Relaxed structures from a DFT study of ZnEt2 adsorbed on GaN(0001), with H on three in four of the top Ga atoms

They can include metastable forms and reference structures, such as a clean host or a free molecule. Learned potentials proposed many of the starting structures, and made any amorphous part.

A slab (C4Ga48H28N48Zn), relaxed in r2SCAN+rVV10 with the first 57 atoms held:
129
Lattice="11.0056 0 0 -5.5028 9.5311 0 0 0 35" pbc="T T F"
H 1.828 0.011 5
H -0.904 1.589 5
H 1.828 3.166 5
H 7.331 3.188 5
H 4.598 4.766 5
H 7.331 6.343 5
H 1.828 6.365 5
H -0.904 7.943 5
H 1.828 9.52 5
N 7.339 0.003 6.02
N 4.586 1.589 5.953
N 10.085 1.589 6.02
N 1.836 3.18 6.02
N 7.339 3.174 6.02
N -0.917 4.766 5.953
N 4.582 4.766 6.02
N -3.667 6.357 6.02
N 1.836 6.351 6.02
N -0.921 7.943 6.02
N 4.586 7.943 5.953
N -3.667 9.528 6.02
Ga 3.708 0.068 6.603
Ga 0.917 1.589 6.64
Ga 6.341 1.589 6.603
Ga 3.708 3.109 6.603
Ga -1.795 3.245 6.603
Ga 0.839 4.766 6.603
Ga 6.42 4.766 6.64
Ga -1.795 6.286 6.603
Ga 3.708 6.422 6.603
Ga 0.917 7.943 6.64
Ga 6.341 7.943 6.603
Ga 3.708 9.463 6.603
N 3.668 0 8.559
N 9.171 0 8.559
N 0.917 1.589 8.559
N 6.42 1.589 8.559
N -1.834 3.177 8.559
N 3.668 3.177 8.559
N 0.917 4.766 8.559
N 6.42 4.766 8.559
N -1.834 6.354 8.559
N 3.668 6.354 8.559
N -4.586 7.943 8.559
N 0.917 7.943 8.559
Ga 1.834 0 9.197
Ga 7.337 0 9.197
Ga -0.917 1.589 9.197
Ga 4.586 1.589 9.197
Ga 1.834 3.177 9.197
Ga 7.337 3.177 9.197
Ga -0.917 4.766 9.197
Ga 4.586 4.766 9.197
Ga -3.668 6.354 9.197
Ga 1.834 6.354 9.197
Ga -0.917 7.943 9.197
Ga 4.586 7.943 9.197
N 1.824 0.005 11.13
N -0.915 1.589 11.134
N 1.83 3.175 11.133
N 7.339 3.18 11.137
N 4.588 4.773 11.133
N 1.835 6.36 11.138
N 7.337 6.351 11.148
N -0.91 7.942 11.143
N 4.579 7.94 11.128
N 1.84 9.521 11.134
N 4.587 1.588 11.164
N -0.915 4.763 11.16
Ga 0.91 1.592 11.812
Ga 6.455 1.579 11.769
Ga 3.655 3.207 11.767
Ga 9.168 3.158 11.796
Ga 0.94 4.769 11.786
Ga 6.41 4.755 11.797
Ga -1.831 6.362 11.762
Ga 3.669 6.362 11.813
Ga 0.93 7.943 11.818
Ga 6.399 7.954 11.774
Ga -1.858 9.511 11.762
Ga 3.679 9.526 11.803
N 0.914 1.591 13.726
N 6.448 1.585 13.732
N 3.664 3.197 13.727
N 0.945 4.756 13.734
N 6.41 4.756 13.732
N 3.665 6.349 13.731
N 0.922 7.949 13.748
N 6.4 7.958 13.7
N -1.858 9.526 13.73
N 3.681 9.529 13.715
N 9.158 3.164 13.751
N -1.825 6.374 13.76
Ga 4.592 1.597 14.018
Ga -0.884 4.729 14.192
Ga 7.267 6.373 14.246
Ga 1.782 0.006 14.446
Ga -0.877 8.005 14.423
Ga 10.096 1.555 14.47
Ga 1.834 3.145 14.463
Ga 7.328 3.185 14.477
Ga 4.574 4.789 14.48
Ga 1.855 6.359 14.463
Ga 4.564 7.942 14.462
Ga 1.886 9.518 14.459
H 7.414 0.005 16.011
H -0.91 1.576 16.022
H 1.872 3.148 16.021
H 7.281 3.181 16.032
H 4.607 4.737 16.032
H 1.809 6.328 16.018
H -3.573 6.456 15.987
H 4.626 7.921 16.013
H -3.732 9.451 15.997
H -0.14 4.087 16.204
Zn -1.941 6.212 16.152
H 5.346 0.733 16.252
C -0.811 8.195 16.512
H 3.596 0.566 16.626
C 4.593 0.17 16.818
C -0.922 4.618 16.766
H 0.189 7.836 16.765
H -1.687 3.864 16.956
H -1.475 7.748 17.287
H 4.832 0.366 17.865
H 0.577 5.765 17.879
C -0.235 5.064 18.07
H 0.196 4.194 18.574
H -0.935 5.532 18.767

A slab (C4Ga48H28N48Zn), relaxed in r2SCAN+rVV10 with the first 57 atoms held:
129
Lattice="11.0056 0 0 -5.5028 9.5311 0 0 0 35" pbc="T T F"
H 1.828 0.011 5
H -0.904 1.589 5
H 1.828 3.166 5
H 7.331 3.188 5
H 4.598 4.766 5
H 7.331 6.343 5
H 1.828 6.365 5
H -0.904 7.943 5
H 1.828 9.52 5
N 7.339 0.003 6.02
N 4.586 1.589 5.953
N 10.085 1.589 6.02
N 1.836 3.18 6.02
N 7.339 3.174 6.02
N -0.917 4.766 5.953
N 4.582 4.766 6.02
N -3.667 6.357 6.02
N 1.836 6.351 6.02
N -0.921 7.943 6.02
N 4.586 7.943 5.953
N -3.667 9.528 6.02
Ga 3.708 0.068 6.603
Ga 0.917 1.589 6.64
Ga 6.341 1.589 6.603
Ga 3.708 3.109 6.603
Ga -1.795 3.245 6.603
Ga 0.839 4.766 6.603
Ga 6.42 4.766 6.64
Ga -1.795 6.286 6.603
Ga 3.708 6.422 6.603
Ga 0.917 7.943 6.64
Ga 6.341 7.943 6.603
Ga 3.708 9.463 6.603
N 3.668 0 8.559
N 9.171 0 8.559
N 0.917 1.589 8.559
N 6.42 1.589 8.559
N -1.834 3.177 8.559
N 3.668 3.177 8.559
N 0.917 4.766 8.559
N 6.42 4.766 8.559
N -1.834 6.354 8.559
N 3.668 6.354 8.559
N -4.586 7.943 8.559
N 0.917 7.943 8.559
Ga 1.834 0 9.197
Ga 7.337 0 9.197
Ga -0.917 1.589 9.197
Ga 4.586 1.589 9.197
Ga 1.834 3.177 9.197
Ga 7.337 3.177 9.197
Ga -0.917 4.766 9.197
Ga 4.586 4.766 9.197
Ga -3.668 6.354 9.197
Ga 1.834 6.354 9.197
Ga -0.917 7.943 9.197
Ga 4.586 7.943 9.197
N 1.83 0.011 11.131
N -0.913 1.599 11.139
N 1.823 3.18 11.138
N 7.349 3.188 11.141
N -0.913 4.757 11.139
N 4.597 4.766 11.132
N 7.341 6.344 11.136
N 1.819 6.351 11.14
N -0.911 7.932 11.137
N 1.825 9.522 11.133
N 4.591 1.596 11.161
N 4.577 7.942 11.158
Ga -4.565 7.939 11.734
Ga -1.84 9.511 11.736
Ga 9.154 0.034 11.764
Ga 0.912 1.6 11.816
Ga 6.46 1.597 11.77
Ga -1.824 3.187 11.84
Ga 3.646 3.209 11.768
Ga 0.903 4.764 11.839
Ga 6.425 4.761 11.82
Ga -1.823 6.331 11.796
Ga 3.644 6.323 11.765
Ga 0.918 7.936 11.823
N 3.661 0 13.705
N 9.139 0.012 13.719
N 0.923 1.586 13.744
N 6.451 1.59 13.731
N 3.668 3.209 13.726
N -1.832 6.34 13.722
N 3.658 6.326 13.722
N -4.582 7.956 13.698
N -1.825 3.162 13.767
N 0.921 4.758 13.764
N 6.429 4.772 13.75
N 0.903 7.938 13.757
Ga 4.599 1.611 13.985
Ga 4.56 7.941 13.981
Ga 1.826 0.018 14.371
Ga -3.655 6.354 14.357
Ga -0.93 7.92 14.356
Ga -0.913 1.584 14.48
Ga 1.827 3.182 14.483
Ga 7.363 3.191 14.493
Ga -0.908 4.738 14.539
Ga 4.612 4.772 14.49
Ga 1.819 6.34 14.488
Ga 1.816 9.513 14.491
H 7.314 0.012 16.041
H 10.132 1.409 16.018
H 1.925 3.102 16.03
H 7.287 3.176 16.043
H 4.594 4.791 16.04
H 1.921 6.409 16.035
H -3.657 6.638 15.964
H -1.194 8.026 15.98
H -3.538 9.327 15.987
C -0.99 5.007 16.51
H -1.966 5.474 16.687
H -0.246 5.782 16.721
Zn -2.742 7.928 16.855
H -1.615 3.12 17.4
H 0.129 3.351 17.392
C -0.826 3.864 17.508
H -0.871 4.246 18.532
H 7.644 5.536 18.687
H 6.229 6.574 18.764
C -2.884 7.667 18.783
C 7.253 6.457 19.126
H -1.87 7.543 19.172
H -3.287 8.579 19.23
H 7.196 6.299 20.208

A slab (C4Ga48H28N48Zn), relaxed in r2SCAN+rVV10 with the first 57 atoms held:
129
Lattice="11.0056 0 0 -5.5028 9.5311 0 0 0 35" pbc="T T F"
H 1.828 0.011 5
H -0.904 1.589 5
H 1.828 3.166 5
H 7.331 3.188 5
H 4.598 4.766 5
H 7.331 6.343 5
H 1.828 6.365 5
H -0.904 7.943 5
H 1.828 9.52 5
N 7.339 0.003 6.02
N 4.586 1.589 5.953
N 10.085 1.589 6.02
N 1.836 3.18 6.02
N 7.339 3.174 6.02
N -0.917 4.766 5.953
N 4.582 4.766 6.02
N -3.667 6.357 6.02
N 1.836 6.351 6.02
N -0.921 7.943 6.02
N 4.586 7.943 5.953
N -3.667 9.528 6.02
Ga 3.708 0.068 6.603
Ga 0.917 1.589 6.64
Ga 6.341 1.589 6.603
Ga 3.708 3.109 6.603
Ga -1.795 3.245 6.603
Ga 0.839 4.766 6.603
Ga 6.42 4.766 6.64
Ga -1.795 6.286 6.603
Ga 3.708 6.422 6.603
Ga 0.917 7.943 6.64
Ga 6.341 7.943 6.603
Ga 3.708 9.463 6.603
N 3.668 0 8.559
N 9.171 0 8.559
N 0.917 1.589 8.559
N 6.42 1.589 8.559
N -1.834 3.177 8.559
N 3.668 3.177 8.559
N 0.917 4.766 8.559
N 6.42 4.766 8.559
N -1.834 6.354 8.559
N 3.668 6.354 8.559
N -4.586 7.943 8.559
N 0.917 7.943 8.559
Ga 1.834 0 9.197
Ga 7.337 0 9.197
Ga -0.917 1.589 9.197
Ga 4.586 1.589 9.197
Ga 1.834 3.177 9.197
Ga 7.337 3.177 9.197
Ga -0.917 4.766 9.197
Ga 4.586 4.766 9.197
Ga -3.668 6.354 9.197
Ga 1.834 6.354 9.197
Ga -0.917 7.943 9.197
Ga 4.586 7.943 9.197
N 1.827 0.004 11.13
N -0.915 1.602 11.133
N 1.835 3.168 11.13
N 7.338 3.182 11.14
N -0.93 4.77 11.137
N 4.593 4.763 11.141
N -3.659 6.341 11.139
N 1.828 6.364 11.131
N -0.914 7.938 11.139
N 1.83 9.526 11.136
N 4.589 1.588 11.162
N 4.585 7.939 11.165
Ga 0.907 4.763 11.744
Ga 9.162 0.033 11.762
Ga 0.911 1.587 11.806
Ga 6.448 1.591 11.786
Ga -1.837 3.184 11.813
Ga 3.661 3.191 11.776
Ga 6.427 4.763 11.83
Ga 3.652 6.327 11.766
Ga -1.83 6.358 11.826
Ga -4.551 7.932 11.764
Ga 0.909 7.946 11.819
Ga -1.848 9.508 11.773
N 9.176 0.027 13.717
N 0.91 1.593 13.727
N 9.168 3.181 13.748
N 0.921 4.761 13.652
N 6.417 4.76 13.747
N -4.563 7.931 13.721
N 0.914 7.942 13.748
N -1.869 9.52 13.718
N 6.445 1.571 13.75
N 3.667 3.188 13.756
N 3.655 6.333 13.751
N -1.828 6.373 13.771
Ga 4.592 7.949 13.997
Ga 4.588 1.565 14.073
Ga -0.903 4.77 14.341
Ga 1.807 3.183 14.354
Ga 1.797 6.338 14.355
Ga 1.804 0.013 14.46
Ga -0.908 1.611 14.48
Ga 7.343 3.19 14.492
Ga 4.621 4.761 14.5
Ga 7.341 6.331 14.488
Ga -0.921 7.963 14.518
Ga 1.853 9.502 14.476
H -0.895 1.591 16.033
H 7.318 3.154 16.044
H 1.718 3.358 15.969
H -0.661 4.789 15.983
H 1.704 6.123 15.983
H 7.3 6.365 16.04
H -3.767 9.514 16.009
H 1.98 9.465 16.022
H 4.531 4.763 16.052
H 5.471 0.826 16.365
H 3.677 0.777 16.492
C -0.886 8.33 16.471
C 4.612 0.294 16.8
Zn 0.886 4.748 16.842
H -1.746 7.848 16.943
H 0.009 7.869 16.898
H 4.693 0.483 17.875
H 1.665 2.345 18.574
H 3.053 3.426 18.599
C 1.135 4.455 18.758
C 2.057 3.264 19.018
H 0.15 4.293 19.203
H 1.54 5.369 19.199
H 2.182 3.078 20.09

A slab (C4Ga48H28N48Zn), relaxed in r2SCAN+rVV10 with the first 57 atoms held:
129
Lattice="11.0056 0 0 -5.5028 9.5311 0 0 0 35" pbc="T T F"
H 1.828 0.011 5
H -0.904 1.589 5
H 1.828 3.166 5
H 7.331 3.188 5
H 4.598 4.766 5
H 7.331 6.343 5
H 1.828 6.365 5
H -0.904 7.943 5
H 1.828 9.52 5
N 7.339 0.003 6.02
N 4.586 1.589 5.953
N 10.085 1.589 6.02
N 1.836 3.18 6.02
N 7.339 3.174 6.02
N -0.917 4.766 5.953
N 4.582 4.766 6.02
N -3.667 6.357 6.02
N 1.836 6.351 6.02
N -0.921 7.943 6.02
N 4.586 7.943 5.953
N -3.667 9.528 6.02
Ga 3.708 0.068 6.603
Ga 0.917 1.589 6.64
Ga 6.341 1.589 6.603
Ga 3.708 3.109 6.603
Ga -1.795 3.245 6.603
Ga 0.839 4.766 6.603
Ga 6.42 4.766 6.64
Ga -1.795 6.286 6.603
Ga 3.708 6.422 6.603
Ga 0.917 7.943 6.64
Ga 6.341 7.943 6.603
Ga 3.708 9.463 6.603
N 3.668 0 8.559
N 9.171 0 8.559
N 0.917 1.589 8.559
N 6.42 1.589 8.559
N -1.834 3.177 8.559
N 3.668 3.177 8.559
N 0.917 4.766 8.559
N 6.42 4.766 8.559
N -1.834 6.354 8.559
N 3.668 6.354 8.559
N -4.586 7.943 8.559
N 0.917 7.943 8.559
Ga 1.834 0 9.197
Ga 7.337 0 9.197
Ga -0.917 1.589 9.197
Ga 4.586 1.589 9.197
Ga 1.834 3.177 9.197
Ga 7.337 3.177 9.197
Ga -0.917 4.766 9.197
Ga 4.586 4.766 9.197
Ga -3.668 6.354 9.197
Ga 1.834 6.354 9.197
Ga -0.917 7.943 9.197
Ga 4.586 7.943 9.197
N 1.827 0.004 11.134
N -0.908 1.595 11.127
N 1.827 3.178 11.14
N 7.338 3.178 11.136
N -0.914 4.77 11.139
N 4.584 4.763 11.131
N -3.659 6.346 11.135
N 1.82 6.354 11.14
N -0.908 7.946 11.132
N 1.83 9.527 11.139
N 4.588 1.591 11.165
N 4.585 7.938 11.166
Ga 9.164 0.031 11.763
Ga 0.916 1.595 11.82
Ga 6.443 1.588 11.781
Ga -1.824 3.181 11.78
Ga 3.649 3.195 11.785
Ga 0.912 4.764 11.82
Ga 6.415 4.764 11.784
Ga 3.641 6.325 11.772
Ga -1.816 6.362 11.796
Ga -4.555 7.936 11.761
Ga 0.915 7.941 11.831
Ga -1.847 9.509 11.774
N 9.177 0.02 13.717
N 0.912 1.59 13.733
N -1.83 3.169 13.702
N 3.66 3.198 13.75
N 6.41 4.762 13.702
N 3.651 6.324 13.737
N -1.819 6.386 13.728
N -4.565 7.919 13.741
N 0.917 7.949 13.748
N -1.868 9.527 13.721
N 6.443 1.587 13.772
N 0.911 4.762 13.758
Ga 4.577 7.933 13.998
Ga 4.573 1.582 14.074
Ga 7.361 3.206 14.359
Ga -0.93 4.769 14.356
Ga -3.643 6.317 14.363
Ga 1.805 0.023 14.468
Ga -0.901 1.606 14.467
Ga 1.809 3.17 14.491
Ga 4.604 4.764 14.48
Ga 1.804 6.357 14.489
Ga -0.91 7.968 14.504
Ga 1.855 9.493 14.483
H 10.043 1.622 16.019
H 1.85 3.147 16.043
H 7.451 3.393 15.992
H -1.164 4.77 15.983
H 4.664 4.77 16.034
H 7.441 6.114 15.989
H 1.855 6.348 16.041
H -3.775 9.462 16.015
H 1.976 9.523 16.028
H 5.448 0.782 16.38
H 3.657 0.755 16.517
C -0.926 8.297 16.464
C 4.586 0.256 16.816
Zn 8.266 4.742 16.855
H -1.806 7.827 16.915
H -0.05 7.808 16.898
H 4.676 0.428 17.893
C -2.578 4.791 18.8
H -0.395 4.739 18.866
H -1.065 6.361 18.937
H 8.272 3.771 19.162
H 7.608 5.395 19.196
C -1.224 5.33 19.261
H -1.139 5.318 20.353

A slab (Ga48H18N48), relaxed in r2SCAN+rVV10 with the first 57 atoms held:
114
Lattice="11.0056 0 0 -5.5028 9.5311 0 0 0 28" pbc="T T F"
H 1.828 0.011 5
H -0.904 1.589 5
H 1.828 3.166 5
H 7.331 3.188 5
H 4.598 4.766 5
H 7.331 6.343 5
H 1.828 6.365 5
H -0.904 7.943 5
H 1.828 9.52 5
N 7.339 0.003 6.02
N 4.586 1.589 5.953
N 10.085 1.589 6.02
N 1.836 3.18 6.02
N 7.339 3.174 6.02
N -0.917 4.766 5.953
N 4.582 4.766 6.02
N -3.667 6.357 6.02
N 1.836 6.351 6.02
N -0.921 7.943 6.02
N 4.586 7.943 5.953
N -3.667 9.528 6.02
Ga 3.708 0.068 6.603
Ga 0.917 1.589 6.64
Ga 6.341 1.589 6.603
Ga 3.708 3.109 6.603
Ga -1.795 3.245 6.603
Ga 0.839 4.766 6.603
Ga 6.42 4.766 6.64
Ga -1.795 6.286 6.603
Ga 3.708 6.422 6.603
Ga 0.917 7.943 6.64
Ga 6.341 7.943 6.603
Ga 3.708 9.463 6.603
N 3.668 0 8.559
N 9.171 0 8.559
N 0.917 1.589 8.559
N 6.42 1.589 8.559
N -1.834 3.177 8.559
N 3.668 3.177 8.559
N 0.917 4.766 8.559
N 6.42 4.766 8.559
N -1.834 6.354 8.559
N 3.668 6.354 8.559
N -4.586 7.943 8.559
N 0.917 7.943 8.559
Ga 1.834 0 9.197
Ga 7.337 0 9.197
Ga -0.917 1.589 9.197
Ga 4.586 1.589 9.197
Ga 1.834 3.177 9.197
Ga 7.337 3.177 9.197
Ga -0.917 4.766 9.197
Ga 4.586 4.766 9.197
Ga -3.668 6.354 9.197
Ga 1.834 6.354 9.197
Ga -0.917 7.943 9.197
Ga 4.586 7.943 9.197
N 1.816 0.002 11.134
N 7.35 0 11.131
N -0.912 1.58 11.134
N 1.829 3.169 11.132
N 7.332 3.186 11.131
N 4.59 4.775 11.134
N 1.848 6.355 11.131
N 7.319 6.353 11.134
N 4.585 7.943 11.138
N 4.588 1.597 11.162
N -0.914 4.758 11.162
N -0.909 7.943 11.162
Ga 3.63 0.009 11.729
Ga -1.873 6.346 11.729
Ga 0.908 1.588 11.831
Ga 6.458 1.588 11.774
Ga 9.155 3.137 11.775
Ga 3.652 3.218 11.775
Ga 0.955 4.767 11.774
Ga 6.411 4.766 11.83
Ga 3.684 6.362 11.829
Ga 0.969 7.943 11.777
Ga 6.403 7.943 11.827
Ga 3.684 9.523 11.829
N 3.654 0.001 13.739
N 9.165 0.005 13.743
N 0.915 1.581 13.741
N 6.448 1.596 13.729
N 3.648 3.196 13.73
N 9.151 3.158 13.73
N 0.946 4.759 13.729
N 6.418 4.774 13.741
N 3.662 6.35 13.743
N -1.848 6.353 13.739
N -4.584 7.943 13.741
N 0.953 7.943 13.727
Ga 4.601 1.618 14.009
Ga -0.901 4.736 14.009
Ga -0.884 7.943 14.009
Ga 7.368 0.01 14.496
Ga 10.094 1.565 14.492
Ga 1.819 3.141 14.495
Ga 7.322 3.214 14.495
Ga 4.591 4.79 14.491
Ga 1.865 6.345 14.496
Ga 7.278 6.362 14.499
Ga 4.576 7.943 14.485
Ga -3.728 9.524 14.499
H 1.914 0.003 16.041
H 7.246 0.001 16.039
H -0.923 1.637 16.037
H 1.838 3.19 16.041
H 7.34 3.165 16.04
H 4.58 4.717 16.037
H -3.588 6.351 16.041
H 1.743 6.354 16.039
H 4.587 7.943 16.033
